Computed values

At the ωB97X-D3(BJ) level, gaseous TaHF (name: fluorohydridotantalum) (remark: a ground state's spin is unsure) shows a zero-point energy of 0.175 eV.
According to HSE06 on r2SCAN+rVV10 geometries, cubic (zinc blende) GaN with 18.8 cation% substitutional Be and compensating N vacancies (6.25% of N sites) (fully relaxed, single Ga39Be9N45 SQS) (remark: this method missed its lab check) has a calculated band gap (counting any defect levels) of 2.27 eV.